According to rev-vdW-DF2, the H-transfer step from adsorbed CH3C(O)2CHC(CH3)O to the Ru(10-15) surface, CH3C(O)2CHC(CH3)O* → CH3C(O)2CHC(CH2)O* + H* (remark: not checked against measurements) has a reaction energy (each species adsorbed separately) of -0.70 eV.